{"compound": "Hf2TiS4Se2", "space_group": "C2/m", "system": "sheet, 2 layers", "method": "HSE06+D3", "ionization potential [eV]": 6.28}